DFT results

Nb_2 on single-layer MoTe2, lowest heaped or upright form
functional: r2SCAN+rVV10
remark: the heaped form may be barely stable, or a saddle
minimum Nb-Nb interatomic distance in the cluster: 2.03 angstrom
d_min(Te_surf): 2.87 angstrom
net atomic charge summed over the cluster, Bader method: 0.42 e
sum of the Hirshfeld spin moments of the cluster atoms: 2.1 μB
cluster/support interaction energy with the isolated cluster kept at its adsorbed geometry (positive for attraction): 1.44 eV